[hybrid DFT (HSE06)] ordered Sc0.25In0.75N (P3m1), (0001) in-plane biaxial strain of -1.6%: calculated minimum direct energy gap = 1.603 eV
[hybrid DFT (HSE06)] ordered W0.5Mo0.5SSe, 2D form (remark: doubtful): conduction band minimum below the vacuum level = 3.64 eV
[GW (G₀W₀@PBE)] alpha-mercury sulfide, (0001) in-plane biaxial strain of -2%: calculated minimum direct energy gap = 1.789 eV; vs expt.: unstrained HgS (hexagonal, P3121): band gap = 2.0 eV (300 K)
[PET-OMat-S (machine-learned potential)] Cd3Se2Te (P3m1), P3m1 order with 17% unlike pairs: ΔHf = -0.56 eV atom⁻¹